At the r²SCAN+rVV10 level, the etch step Cl(g) → Cl (on the site's own Si), with the surface's Ge-Si (the named bond) parted (the first reaction of Cl• near the Si-Ge back bond of (*Ge)(*Si)SiCl2; once the site has reacted with 1 Cl2; Ge in place of one of the site's Si neighbours) on Si(100) 2×1 with both atoms of every dimer bearing one Cl (1.18 nm² cell) (remark: includes the strain of a crowded layer; the path was followed in a higher electronic state) shows a d_Si-Cl (new bond, product) of 2.05 Å.
According to r²SCAN+rVV10, the etch step (*O)2Si(OH)2 + HCl(g) → (*O)2SiCl(OH) + H2O(g) (HCl replacing OH) on OH-covered amorphous SiO2 (4.1 nm⁻²) (at a site where one Si atom starts bonded to O at 1.60, O at 1.63, O at 1.64, O at 1.64 Å, 1.45 nm² cell) (remark: one patch of a glass that a learned potential made; one site of one small amorphous model; the surface is metastable, as it has a lower form) has a d_Si-Cl (new bond, product) of 2.02 Å.
According to r²SCAN+rVV10, the etch step (*Ge)(*GeCl)(*Si)SiCl + Cl(g) → (*GeCl)(*Si)SiCl2 + *Ge• (Cl• breaking the Si-Ge back bond, from the Si side) on Si0.5Ge0.5(100)-(2×1) slab with every dimer atom bonded to a single Cl (1.22 nm² cell) (remark: its electronic state is in doubt; one random arrangement of the alloy) has a d_Si-Cl (new bond, product) of 2.08 Å.